Computed values

Calculations on K on Pb's site in Pb2TeO5 (space group C2/c) with the study of a defect (r2SCAN, against HSE06's band edges) yield an E_form (mid-gap Fermi level, growth conditions favoring the defect) of 0.14 eV.

With the study of a defect (r2SCAN, against HSE06's band edges), we obtain for V_O in Ca1 Cd1 O2 (space group I4₁/amd) an E_form (mid-gap Fermi level, growth conditions favoring the defect) of 0.93 eV.